Computed values

We ran PET-OMAD-S (machine-learned potential) on Ca2PdSi (space group Amm2) and found that its formation enthalpy is -0.64 eV atom⁻¹.
We ran DFT-r2SCAN on tetragonal V$_{2}$MoAu (space group P4/mmm) (remark: doubtful) and found that its ρλ product along [001] is 7.941 10⁻¹⁶ Ω m².
When rhombohedral In$_{5}$Ga$_{2}$P$_{7}$ (space group R3m) is calculated with DFT-HSE06, the calculated band gap is 1.42 eV.
We ran DFT-PBEsol on monoclinic Fr$_{2}$Li$_{3}$I$_{5}$ (space group C2/m) and found that its V/N is 38.3 A^3/atom.
We ran MACE-MPA-0 (machine-learned potential) on monoclinic SrSnHgO$_{2}$I$_{2}$ (space group Cm) and found that its K$_{0}$ is 28 GPa.
When tetragonal In$_{2}$PtAg (space group P4/mmm) is calculated with PET-MAD-S 1.6 (machine-learned potential) (remark: doubtful: it relaxed to a cell whose proportions differ from the given one's by over 8%), the c$_{44}$ is 34.24 GPa and the Voigt-Reuss-Hill Poisson ratio ν$_{VRH}$ is 0.444.
When β-tellurium(VI) oxide ((0001) in-plane biaxial strain of -2%) is calculated with DFT (LDA), the strain energy per atom is 4.356 meV/atom and the direction-averaged in-plane stress σ$_{ip}$ (positive for tension) is -3.199 GPa.
We ran HSE06+D3(BJ) on orthorhombic InSbS$_{3}$ (space group Cmc2$_{1}$) (in the InSbSe$_{3}$ lattice) and found that its calculated lowest direct band-gap energy E$_{dir}$ is 1.678 eV.
We ran DFT-HSE06 on CuPt-type PdAg and found that its electronic DOS in a window of about ±0.4 eV centered on the Fermi energy is 0.257 states/eV per atom and its highest zone-center phonon frequency of the computed cell is 178.4 1/cm.
When trigonal BaLuO$_{6}$Br (space group P312) (at 9 GPa) is calculated with DFT-r2SCAN, the volume change is -9.179 %.
We ran DFT-PBEsol on monoclinic Ba$_{2}$Mg$_{2}$TeSe$_{3}$ (space group Pm) and found that its hole conductivity effective mass (directional harmonic mean) is 0.318 mₑ, its arithmetic mean of the Voigt and Reuss shear moduli is 22.16 GPa, its Young's modulus (Voigt–Reuss–Hill average) is 57.07 GPa, its highest zone-center phonon frequency of the computed cell is 251.2 1/cm, its formation energy referenced to the R3m phases of BaMgTe$_{2}$ and BaMgSe$_{2}$ is 7.847 meV/atom and its Voigt-Reuss-Hill Poisson ratio ν$_{VRH}$ is 0.288.
We ran GW (G0W0 from r2SCAN) on rhombohedral Sn$_{3}$SeS$_{5}$ (space group R3) (-2.25% axial strain along [11$\bar{2}$0] at fixed cross-section) and found that its calculated band gap is 2.21 eV.
When tetragonal MgScTi (space group P4/nmm) (in the MgScZr lattice) is calculated with r2SCAN+rVV10, the electronic DOS in a window of about ±0.2 eV centered on the Fermi energy is 1.343 states/eV per atom.
We ran DFT-r2SCAN on ScPt2Pb (space group Fm-3m) and found that its lowest optical phonon frequency at Γ (imaginary shown as negative) is 45.54 1/cm.
When CuPt-ordered GaP$_{0.5}$As$_{0.5}$ ((0001) in-plane biaxial strain of +1%) is calculated with DFT-HSE06, the calculated band gap is 1.76 eV. When unstrained GaP0.5As0.5 (alloy, F-43m) is measured, the band gap is 2.05 eV.
We ran PET-OMat-S (machine-learned potential) on D019 Fe$_{3}$Ga (space group P6$_{3}$/mmc) (uniaxial strain ∥ [0001]: +0.8%) and found that its strain energy per atom is 0.523 meV/atom and its axial stress under uniaxial loading (tensile positive) is 1.755 GPa.